Computed values

Nb3CrAl2C2 in P3m1 | DFT (PBEsol) | formation energy from the elements: -0.5 eV/atom